First-principles data

| compound | symmetry | case | theory | result |
|---|---|---|---|---|
| Hf2ZrAgN | P4/mmm | neutral Hf-on-Zr antisite, 30-atom supercell | r2SCAN+SOC | N(E) within ~0.4 eV of E_F 0.489 states/eV per atom |
| Hf2InC MAX phase | - | neutral vacancy on the Hf sublattice, 32-atom cell, chemical potentials of the pure elements | PET-OMat-S (machine-learned potential) | formation energy 4.64 eV |
| Pd3Au2Al | Cmmm | (010) surface, 6.2 Å film | DFT-r2SCAN | calculated E_gap 0.00 eV |
| Cr2B(101) | I4/mcm | d_slab = 9.8 Å | MVS | N(E) within ~0.2 eV of E_F 0.980 states/eV per atom |